DFT results

## C$_{2}$H$_{4}$N$_{2}$Te$_{2}$ in P2$_{1}$/c, monoclinic
PET-MAD-S 1.6+D3(BJ) (machine-learned potential) results
remark: doubtful: it relaxed to a cell whose proportions differ from the given one's by over 8%
mean atomic volume: 15.4 A^3/atom

## CsTcF$_{6}$ in R-3m, rhombohedral, -3% biaxial strain parallel to (0001)
PBEsol results
mean atomic volume: 17.5 A^3/atom